First-principles data

Compound & Symmetry & System & Method & Density of states within about 0.2 eV of the Fermi level [states/eV per atom] \\
\hline
Zr3Pt3ZnAl2 & Amm2, orthorhombic & (010) surface, film 18.3 angstroms in thickness & DFT-PBEsol & 0.650 \\
NbVMn2 & P4/mmm & - & DFT (LDA) & 0.418 \\